Simulation summary

TlI (Cmcm) | GW (G0W0 from PBE) | computed Eg^dir 3.029 eV [experiment: band gap 2.8 eV]
tetragonal Sr2HfPbO6 (P4/mmm) | MACE-MPA-0 (machine-learned potential) | lowest zone-center optical phonon frequency (negative if imaginary) -88.10 1/cm